Computed values

crystal & system & functional & remark & highest occupied level of the slab (after the step, with any gaseous product gone, relative to vacuum) [eV] & lowest unoccupied level of the slab (after the step, with any gaseous product gone, relative to vacuum) [eV] & change in the cell's outward dipole (after the step, with any gaseous product gone, from the surface before the step) [e Å] \\
\hline
amorphous SiO₂ with a surface concentration of 1.4 free –OH sites/nm² & etch step (*O)SiF3 + HCl(g) → *OH + SiClF3(g) (HCl breaking the last Si-O back bond; once the site has reacted with 2 HF), initial d(Si-F) = 1.56, 1.57, 1.58 Å and d(Si-O) = 1.59 Å at the reacting Si, 1.59 Å bond broken, cell area 1.45 nm² & r²SCAN+rVV10 & one patch of a glass that a learned potential made; one site of one small amorphous model; the surface is metastable, as it has a lower form & -7.61 & -1.96 & 0.28 \\